{"compound": "WMo2Te4Se2", "space_group": "P3m1", "method": "r2SCAN+rVV10", "ΔE(VB1–VB2) [eV]": 0.15}
{"compound": "Na3NdHo2Se6", "space_group": "C2/m", "method": "r2SCAN+rVV10", "ΔE(VB1–VB2) [eV]": 0.00}
{"compound": "RbKBeBr4", "space_group": "P2_1/m", "method": "r2SCAN+rVV10", "ΔE(VB1–VB2) [eV]": 0.01}
{"compound": "imiterite (Ag2HgS2)", "method": "DFT-r2SCAN", "ΔE(VB1–VB2) [eV]": 0.01}
{"compound": "Nb4Co5Sb5", "space_group": "I-4", "method": "DFT-r2SCAN", "ΔE(VB1–VB2) [eV]": 0.01}
{"compound": "Rb3NdBi2Se6", "space_group": "C2/m", "method": "r2SCAN+rVV10", "ΔE(VB1–VB2) [eV]": 0.11}
{"compound": "TlMgAlCl6", "space_group": "P312", "method": "r2SCAN+rVV10", "ΔE(VB1–VB2) [eV]": 0.61}
{"compound": "SrMg2Ti2O7", "space_group": "Imm2", "method": "DFT-r2SCAN", "ΔE(VB1–VB2) [eV]": 0.02}
{"compound": "Tl2PdI2Br2", "space_group": "Pmm2", "method": "r2SCAN+rVV10", "ΔE(VB1–VB2) [eV]": 0.21}
{"compound": "Ra2AcSbO6", "space_group": "R-3", "method": "DFT-r2SCAN", "ΔE(VB1–VB2) [eV]": 0.00}
{"compound": "C16H20F12O4", "space_group": "P-1", "method": "r2SCAN+rVV10", "ΔE(VB1–VB2) [eV]": 0.01}
{"compound": "C12H12N4O2S", "space_group": "P-1", "method": "r2SCAN+rVV10", "ΔE(VB1–VB2) [eV]": 0.00}